Computed values

PtNi2CuAl4 in P4mm, #99 by PBEsol+SOC => mean density of states in a window of roughly ±0.2 eV centred on EF 0.329 states/eV per atom